HSE06 run on ordered YTe0.5Se0.5 (R3m), P(Se) center, on 1 of 7 sublattice sites finished: substitution energy = -0.14 eV